Simulation summary

Task: estimate the DFT-r2SCAN result for interstitial Co in Dy2O3 in Ia-3 (remark: a lower state may be missing; 4f moments left out).
Answer: Co site-projected magnetic moment inside the PAW augmentation sphere, defect charge +2 2.50 μ_B and Co site-projected magnetic moment inside the PAW augmentation sphere, defect charge +1 1.89 μ_B